## rhombohedral Bi2Se3 (0001)/orthorhombic ZrGeTe4 (010) heterojunction
r2SCAN+rVV10 with HSE06 band edges results
valence band discontinuity ΔEv (positive if higher in Bi2Se3): -0.908 eV
conduction band discontinuity ΔEc (positive if higher in Bi2Se3): -1.32 eV

## Fm-3m TaC(100) on P41212 Ti5Si4(001)
r2SCAN+rVV10 results
work of separation per unit area: 2.29 J m-2
shortest nearest-neighbor distance across the interface: 1.90 Å
contact potential: 0.112 eV

## tetragonal MoSi2 (110)/hexagonal Zn (0001)
r2SCAN+rVV10 results
work of separation per unit area: 2.26 J m-2
shortest nearest-neighbor distance across the interface: 2.69 Å
contact potential: -0.0368 eV

## cubic HfPdSn (110)/tetragonal Si3Ge (112) [diamond structure (110)]
r2SCAN+rVV10 results
work of separation per unit area: 2.54 J m-2
shortest nearest-neighbor distance across the interface: 2.45 Å
interface dipole: -0.541 eV

## interface of InP with InGaP (In fraction 0.9375) (substrate: InP(001))
HSE06 + spin-orbit coupling results
conduction band discontinuity ΔEc (positive if higher in In0.9375Ga0.0625P): 0.00483 eV
valence band discontinuity ΔEv (positive if higher in InP): -0.0241 eV
computed Eg(InP): 1.38 eV
computed Eg(In0.9375Ga0.0625P): 1.36 eV

## AgPt on amorphous Al2O3
r²SCAN results
remark: a learned potential made the glass; this method failed a lab check: effective work function on HfO₂
Φm,eff: 4.36 eV

## Ni3MnGe2 (P6_3/mmc)
r²SCAN results
volume: 12.4 Å^3/atom

## tetragonal NiSi3P4 (102) contacted by tetragonal TiAl3 (112)
r2SCAN+rVV10 with HSE06 band edges results
remark: this method failed a lab check: a barrier's change between two metals on one substrate
Schottky barrier Φn: 0.485 eV
Schottky barrier Φp: 0.428 eV

## hexagonal Ru (0001)/orthorhombic AlTaO4 (010)
r2SCAN+rVV10 results
shortest nearest-neighbor distance across the interface: 2.15 Å
interface dipole: 1.25 eV

## orthorhombic LaAsTe (101)/cubic ZnTe (100)
r2SCAN+rVV10 results
work of separation per unit area: 0.500 J m-2
shortest nearest-neighbor distance across the interface: 2.66 Å
interface dipole: -0.956 eV

## cubic RuTe2 (110) contacted by cubic CoSi2 (110)
r2SCAN+rVV10 with HSE06 band edges results
remark: this method failed a lab check: a barrier's change between two metals on one substrate
Schottky barrier Φn: -0.356 eV
Schottky barrier Φp: 1.06 eV

## cubic ZnSe (110)/rhombohedral CaSnO3 (01-12), coincidence cell 2
r2SCAN+rVV10 results
work of separation per unit area: 0.891 J m-2
shortest nearest-neighbor distance across the interface: 1.94 Å
interface dipole: 0.978 eV

## orthorhombic ZrGeTe4 (010)/cubic InSb (110) heterojunction
r2SCAN+rVV10 with HSE06 band edges results
valence band discontinuity ΔEv (positive if higher in ZrGeTe4): 0.0945 eV
conduction band discontinuity ΔEc (positive if higher in ZrGeTe4): 0.644 eV

## P63/mmc MnTe(11-20) on F-43m AlAs(110), fit 3
r2SCAN+rVV10 with HSE06 band edges results
valence band discontinuity ΔEv (positive if higher in MnTe): 0.710 eV
conduction band discontinuity ΔEc (positive if higher in MnTe): -0.205 eV

## BiOCl monolayer supported on Cu (111)
r2SCAN+rVV10 with HSE06 band edges results
remark: this method failed a lab check: a barrier's change between two contacts, against spectra
Schottky barrier Φp: 3.80 eV

## FeGa on amorphous HfO2
r²SCAN results
remark: a learned potential made the glass; this method failed a lab check: effective work function on HfO₂
Φm,eff: 3.98 eV